DFT results

Formula & Space group & Functional & Remark & Result \\
\hline
Ta3Pd & Cmmm & HSE & - & density of states within about 0.2 eV of the Fermi energy 0.804 states/eV per atom; average Fermi velocity 4.304 10⁵ m/s; Voigt–Reuss–Hill shear modulus 45.26 GPa; E_VRH 126.6 GPa; isotropic Poisson ratio (VRH) 0.399; v_L (polycrystal) 4.134 km/s \\
intermetallic Y3Zn2In & P4/mmm & HSE & - & volume 24.2 Å^3/atom \\
intermetallic Rb2LiBi & Cmcm & MS0 & - & volume 41.4 Å^3/atom \\
ZnSb2 (zinc antimonide) & Immm & DFT-LDA & doubtful: it includes the strain energy of another functional's geometry & formation energy per atom 0.21 eV atom⁻¹ \\
delta-Al3Ni2 & P-3m1 & HSE & - & calculated band-gap energy 0.00 eV \\
LaYSbBi & Cm & HSE & - & density of states within about 0.4 eV of the Fermi energy 0.105 states/eV per atom \\
NaSbTe2 & P4mm & GGA-PBEsol & without LO-TO splitting & ω_max(Γ) 179 1/cm \\
In3GaSe3S & Cm & HSE06+D3(BJ) & - & formation energy per atom -0.63 eV atom⁻¹ \\